Neutral C_i in Ti2NbC2N in I4mm (supercell size: 30 atoms) was studied in HISS, where its average DOS within approximately ±0.4 eV of the Fermi level equals 0.257 states/eV per atom.
Within HISS, neutral Va_Pd (next to 6 Ag, 4 Pd and 2 Sn) in Pd6Ag5Sn in P2/m (supercell size: 24 atoms) is found to have an average DOS within approximately ±0.4 eV of the Fermi level of 0.206 states/eV per atom.
Within DFT-HSE06, As_Sb in GaAlSb2 in C222 (1 of 16 replaced) (remark: doubtful: the cells may differ in a second way, such as a distortion that only some of them made, so their differences needn't come from the stated change) is found to have an average DOS within approximately ±0.4 eV of the Fermi level of 0.312 states/eV per atom.
Within r²SCAN+rVV10, Sc4FeTe in C2/c is found to have an average DOS within approximately ±0.4 eV of the Fermi level of 0.769 states/eV per atom.